Compound, Space group, System, Method, Remark, Total energy with respect to the C2/m configuration with 100% unlike-atom pairs [meV per atom]
Cs4MgCdSn2, C2/m, C2/m order with 33% unlike pairs, DFT-r2SCAN, -, -0.064
Rb4CuAgP2, C2/m, C2/m order with 33% unlike pairs, PET-OMat-S (machine-learned potential), -, 1.891
Mg3Pb3Cu4In4, C2/m, "C2/m ordering, 75% unlike pairs", DFT (LDA), doubtful: it includes the strain energy of another functional's geometry, 10.24